Computed values

* (100) Mg₂In₅Bi surface (No. 55), film 10.2 angstroms in thickness: DFT-PBEsol (remark: doubtful: the cells may differ in a second way, such as a distortion that only some of them made, so their differences needn't come from the stated change) electron work function 3.9 eV
* Hf₂Si (dihafnium silicide) (No. 140), Pt_Hf, on 1 of 16 sublattice sites: DFT (LDA) (remark: doubtful: it includes the strain energy of another functional's geometry) substitution energy E_sub 0.6 eV
* SrYAgSTe2 (Cmcm), neutral Y vacancy, 36-atom cell, from the pure elements: r2SCAN+D3(BJ)-ATM (remark: doubtful: the cell, or its vacuum, may be too small for this result) E_form 6.6 eV
* (110) AuCu₂ surface (No. 139), film 8.6 angstroms in thickness: HISS+SOC electron work function 4.9 eV
* Ta₅Nb₄Ru (No. 123): DFT-HSE06 density of states within about 0.2 eV of the Fermi energy 0.893 states/eV per atom
* MgY₂S₃ (No. 164): DFT-HSE06 calculated bandgap energy 0.0 eV
* Y₂RuFeSi₂ (No. 115), Ga_Si, on 1 of 8 sublattice sites: SevenNet-l3i5 (machine-learned potential) substitution energy E_sub 0.9 eV
* SrMgZnGe₂ (No. 119): DFT-PBEsol (remark: without LO-TO splitting) maximum zone-center phonon frequency (no LO-TO splitting) 277 1/cm
* Hf6AlAs2 (P-62m), (10-10) surface, 18.8 Å film: r2SCAN+SOC density of states within about 0.2 eV of the Fermi energy 0.618 states/eV per atom
* Mg3S2Se (Immm), (100) surface, 7.4 Å film: MS-PBEl CBM depth below vacuum 3.0 eV
* (100) Ti₂PdNi₂ surface (No. 127), film 6.7 angstroms in thickness: TM electron work function 4.0 eV
* Cd₂Ge₂PAs₃ (No. 5), Si_As (site 1 of 2), on 1 of 12 sublattice sites: DFT-HSE06 calculated largest energy gap near the Fermi level 0.331 eV, net magnetic moment of the simulation cell (spin only) 0.989 Bohr magnetons, largest atomic spin magnetic moment 0.169 Bohr magnetons
* Ti₄CrCN₄ (No. 166): DFT-PBEsol density of states within about 0.4 eV of the Fermi energy 0.394 states/eV per atom, near-EF spin polarization -1.11 %, largest atomic spin magnetic moment 1.876 Bohr magnetons
* InSn3Bi (P21/m): DFT-PBEsol unit-cell parameter a 7.800 Å, length of lattice vector b 4.025 Å, lattice constant c 8.735 Å, mass density 8.305 g/cm^3, average distance from each atom to its closest neighbor 3.266 Å, β angle of the conventional unit cell 97.56 degrees
* HgZn₃S₃Se (No. 160): DFT-HSE06 calculated largest energy gap near the Fermi level 1.755 eV, calculated ε(lowest unoccupied) − ε(highest occupied) 1.755 eV
* (110) NiZnAl₄ surface (No. 141), film 8.2 angstroms in thickness: DFT (LDA) (remark: doubtful: it includes the strain energy of another functional's geometry) specific surface energy 1.5 J/m²
* (101) Nb₂MoGa₂ surface (No. 127), film 9.3 angstroms in thickness: PET-MAD-S 1.6 (machine-learned potential) specific surface energy 2.5 J/m²
* Pd5SnSi (P4/mmm), neutral Si vacancy, 28-atom cell, from the pure elements: DFT-PBEsol E_form 4.2 eV
* CdAlSbS (No. 160): DFT-PBEsol (remark: without LO-TO splitting) maximum zone-center phonon frequency (no LO-TO splitting) 403 1/cm
* Sr₃ZrAl₂O₉ (No. 164): TASK density of states within about 0.4 eV of the Fermi energy 0.544 states/eV per atom
* Y4CuZn2Ga (R-3m), (11-20) surface, 9.9 Å film: HSE03 (remark: doubtful: it includes the strain energy of another functional's geometry) specific surface energy 1.1 J/m²
* (110) Ti₄VGa₅ surface (No. 123), film 7.7 angstroms in thickness: DFT-HSE06 calculated bandgap energy 0.0 eV
* ZnIn2GeO6 (R3): DFT-r2SCAN unit-cell parameter a 5.272 Å, lattice constant c 13.93 Å
* Ge₂Si (No. 20): DFT-r2SCAN calculated largest energy gap near the Fermi level 1.060 eV, calculated ε(lowest unoccupied) − ε(highest occupied) 1.060 eV